PBE0-D3(BJ) predicts that the gas-phase reaction VF → V + F has a r(V-F), leaving ligand, reactant geometry of 1.775 Å, a total WMBO to the leaving ligand of 0.76, a relaxed force constant of the dissociating bond of 377 N/m, a q_Bader(leaving ligand) in the reactant of -0.73 e and a vertical electronic dissociation energy (unrelaxed fragments) of 579 kJ mol⁻¹.